First-principles data

Within revTPSS, NaLi3S2 in Fd-3m is found to have a calculated maximum gap around the Fermi energy of 3.490 eV and a calculated occupied-unoccupied gap of 3.490 eV.
S substituting for Sb (S_Sb) in monoclinic Al3As2InSb2 in C2, #5 (1 out of 8) was studied in HSE06+D4, where its calculated maximum gap around the Fermi energy equals 1.099 eV and its calculated occupied-unoccupied gap equals 0.000 eV.